DFT results

| Compound | Symmetry | Case | Theory | Result |
|---|---|---|---|---|
| vanadium pentoxide | No. 62 | - | r2SCAN | median photon energy hν for optical transitions 5.861 eV |
| SnTiO3 | No. 167 | - | optB88-vdW | median photon energy hν for optical transitions 4.427 eV |
| Pb2ScBiSn2O9 | Cmmm | on the lattice of Ba2ScBiSn2O9 | PBEsol | median photon energy hν for optical transitions 5.201 eV |
| CsKSeF6 | No. 149 | - | PBEsol | median photon energy hν for optical transitions 8.209 eV |
| LuSbO4 | No. 141 | - | PBEsol | median photon energy hν for optical transitions 7.729 eV |
| BaSrNH | P63mc | on the lattice of BaCaNH | r2SCAN | median photon energy hν for optical transitions 4.800 eV |
| ZrSeTe | I212121 | - | rMGGAC | median photon energy hν for optical transitions 4.221 eV |
| Ba2Sc2O5 | No. 55 | at 6 GPa | r2SCAN | median photon energy hν for optical transitions 8.875 eV |
| SiNH6F | No. 160 | at 1 GPa | HSE06+BSE | median photon energy hν for optical transitions 8.691 eV |
| bismuth selenide | No. 114 | - | PBEsol | median photon energy hν for optical transitions 2.454 eV |
| SeO2 | Pmc21 | -0.75% biaxial strain in the (100) plane | TASK | median photon energy hν for optical transitions 8.250 eV |
| Zn5HgSe6 | No. 1 | - | AK13 | median photon energy hν for optical transitions 4.862 eV |
| In4AlP4Sb | No. 44 | at 1 GPa | MGGAC | median photon energy hν for optical transitions 4.873 eV |
| HgMoF6 | No. 166 | - | rev-vdW-DF2 | median photon energy hν for optical transitions 0.945 eV |
| Cu2AlBS4 | C2 | - | vdW-DF-cx | median photon energy hν for optical transitions 5.735 eV |
| cinnabar-type mercury telluride | - | -3.6% uniaxial strain along [0001] | LAK | median photon energy hν for optical transitions 3.355 eV; strain energy per atom 3.155 meV/atom; uniaxial stress σ (positive in tension) -0.686 GPa |
| MgZnC | No. 216 | - | r2SCAN0 | median photon energy hν for optical transitions 6.341 eV |
| sulfur trioxide | No. 14 | +3% biaxial strain in the (001) plane | r2SCAN+D3(BJ) | median photon energy hν for optical transitions 11.55 eV; strain energy per atom 2.237 meV/atom; mean in-plane stress σ∥ (positive = tensile) 1.347 GPa |
| Cs2MgZnAg2S4 | No. 21 | - | MGGAC | median photon energy hν for optical transitions 6.897 eV |
| Sn3P4 | No. 215 | -0.8% biaxial strain in the (111) plane | HSE06+BSE | median photon energy hν for optical transitions 3.737 eV |
| CdTiSi2O7 | C2 | on the lattice of CdZrSi2O7 | PBEsol | median photon energy hν for optical transitions 7.199 eV |
| tetragonal indium monotelluride | - | +0.8% uniaxial strain along [001] | SCAN | median photon energy hν for optical transitions 3.150 eV |
| NaCd2InS4 | Pmm2 | - | B1WC | median photon energy hν for optical transitions 6.518 eV |
| osmium tetroxide | No. 15 | at 1.5 GPa | LAK | median photon energy hν for optical transitions 6.590 eV |